Simulation summary

Within r2SCAN+rVV10, an isolated Ni adatom on Ru(0001) under 1.5% biaxial compressive strain is found to have a minimum adatom–Ru distance in the ground-state adsorption geometry of 2.38 angstrom, a h_ad at the global-minimum site (zero at the clean surface's outermost atom) of 1.79 angstrom, a Bader charge q in the most favorable site of 0.05 e, a magnitude of the adatom's Hirshfeld magnetic moment (spin only) at the lowest-energy site of 0.51 Bohr magnetons and an energy of the hcp hollow relative to the fcc hollow of -0.172 eV.